Calculated properties

Crystal  Space group  Theory  Remark  Energy of mixing from PbSn5Se6 and PbSn5S6 in the C2/m structure [meV/atom]
PbSn5SeS5  P1  PBE0-1/3  doubtful: it includes the strain energy of another functional's geometry  1.973
PbSn5Se2S4  C2  DFT-HSE06  doubtful: it includes the strain energy of another functional's geometry  4.317